r²SCAN (on a learned potential's structures, which DFT didn't relax again where its forces were small, with any size correction from that potential's own relaxations) predicts that cubic VSr$_6$O$_8$ (space group Fm-3m) has a migration energy for vacancy-mediated O diffusion along the most favorable pathway of 0.77 eV.